Simulation summary

orthorhombic MnPt3O6 (Cmmm, No. 65), neutral O-site vacancy (V_O) (4-fold site), 30-atom simulation cell, with respect to the elemental phases by r2SCAN+rVV10 (remark: not the ground state) → formation enthalpy 3.0 eV
trigonal GaAl7P8 (P3m1, No. 156), neutral Li in an interstitial position (Li_i), 48-atom simulation cell, with respect to the elemental phases by PBEsol+D3 (remark: doubtful: it includes the strain energy of another functional's geometry) → formation enthalpy 0.3 eV
Sc10Ga3Sb3 (P-62m), neutral Sb vacancy, 32-atom cell, from the pure elements by GGA-PBEsol → formation enthalpy 3.8 eV
orthorhombic ZrGe2Si3N8 (Imm2, No. 44), neutral Ge-site vacancy (V_Ge), 28-atom simulation cell, with respect to the elemental phases by r²SCAN → formation enthalpy 6.9 eV
cubic YAgPd6O8 (Pm-3, No. 200), neutral H in an interstitial position (H_i), 32-atom simulation cell, with respect to the elemental phases by LDA (remark: doubtful: it includes the strain energy of another functional's geometry) → formation enthalpy 0.2 eV
Pt2Ni2Cu2Al9 (P-3m1), neutral Al vacancy (next to 6 Al, 4 Cu and 1 Pt), 45-atom cell, from the pure elements by rev-vdW-DF2 (remark: doubtful: it includes the strain energy of another functional's geometry) → formation enthalpy 1.5 eV
monoclinic GaAl4B3P8 (Cm, No. 8), neutral Al-site vacancy (V_Al) (site 3 of 3), 32-atom simulation cell, with respect to the elemental phases by r²SCAN (remark: doubtful: the cell, or its vacuum, may be too small for this result) → formation enthalpy 2.8 eV
rhombohedral Cd7STe6 (R3m, No. 160), neutral Te-on-Cd antisite defect (Te_Cd) (site 5 of 7), 42-atom simulation cell, with respect to the elemental phases by mBEEF (remark: doubtful: it includes the strain energy of another functional's geometry) → formation enthalpy 2.4 eV
rhombohedral NaAg2AlF6 (R-3, No. 148), neutral H in an interstitial position (H_i), 30-atom simulation cell, with respect to the elemental phases by r2SCAN+D3(BJ) → formation enthalpy 1.7 eV
trigonal Sc2AuGa3 (P3m1, No. 156), neutral Au-site vacancy (V_Au), 36-atom simulation cell, with respect to the elemental phases by GGA-PBEsol → formation enthalpy 2.6 eV
monoclinic Ga2AlP3 (Cc, No. 9), neutral Al-site vacancy (V_Al), 48-atom simulation cell, with respect to the elemental phases by GGA-PBEsol (remark: doubtful) → formation enthalpy 4.8 eV
monoclinic MgCd2ZnO4 (Cm, No. 8), neutral Zn-site vacancy (V_Zn) (site 1 of 2), 32-atom simulation cell, with respect to the elemental phases by GGA-PBEsol → formation enthalpy 5.6 eV
HfCoAl5 (P4/mmm), neutral Co vacancy, 28-atom cell, from the pure elements by r²SCAN → formation enthalpy 2.2 eV
cubic Y12Ni6Sn (Im-3, No. 204), neutral Y-site vacancy (V_Y), 38-atom simulation cell, with respect to the elemental phases by AM05 (remark: doubtful: it includes the strain energy of another functional's geometry) → formation enthalpy 2.8 eV
tetragonal Sr2MgPt4Ga3 (P-4m2, No. 115), neutral Ga-site vacancy (V_Ga) (8-fold site), 40-atom simulation cell, with respect to the elemental phases by HSE (remark: doubtful: it includes the strain energy of another functional's geometry) → formation enthalpy 1.8 eV
orthorhombic Cd8STe7 (Amm2, No. 38), neutral Cd-site vacancy (V_Cd) (site 1 of 4), 32-atom simulation cell, with respect to the elemental phases by WC (remark: doubtful: it includes the strain energy of another functional's geometry) → formation enthalpy 2.5 eV